DFT results

Calculations on NbN(10-10) [P-6m2] deposited on Cu2O(110) [Pn-3m] with r2SCAN+rVV10 with HSE06 band edges (remark: this method failed a lab check: a barrier's change between two metals on one substrate) yield an electron barrier height of 1.11 eV and a hole barrier height of 0.839 eV.
Calculations on a Ca4Sb2O(001) [I4/mmm]/RbCl(100) [Fm-3m] junction with r2SCAN+rVV10 with HSE06 band edges yield a valence band step from RbCl to Ca4Sb2O of 4.88 eV and a conduction band step from RbCl to Ca4Sb2O of -0.0520 eV.
With r2SCAN+rVV10, we obtain for Ti(0001) [P63/mmc] deposited on CdZnTe2(100) [P-4m2] [zincblende (110)], lattice match 2 (remark: this method failed a lab check: work of separation) a work of separation of 2.12 J m-2.
Calculations on Immm CsS(011) on Pnnm RuP2(010) with r2SCAN+rVV10 yield a work of separation of 0.324 J m-2, a shortest distance across the interface of 3.48 angstrom and a dipole potential step across the interface of -2.32 eV.